formula	system	theory	remark	²⁷Al nuclear quadrupole coupling constant (NQCC) [MHz]
AlN	zirconium–vacancy defect pair (Zr_Al–V_N), charge -1, spin 1/2, about Cs symmetry, nucleus: Al with 4 N at 1.87 to 1.90 Å, 5.3 Å from the atom with the most spin, mean of 2 alike	PBEsol on HSE06 geometries	the sign means little, as η is near 1	2.03